Within HSE, the C_N-H_i complex in hexagonal BN (at the measured lattice, charge -1, spin 1/2, about C3v symmetry, nucleus: B with 3 N at 1.48 Å and 1 H at 1.55 Å, 1.55 Å from the atom with the most spin) (remark: this charge is never the stable one; in a test radical the isotropic part was over 25% off the all-electron value) is found to have a ¹¹B Fermi contact term A_iso of 71.1 MHz and an axial part b of the boron-11 hyperfine tensor (where A∥ = a + 2b) of 21.7 MHz.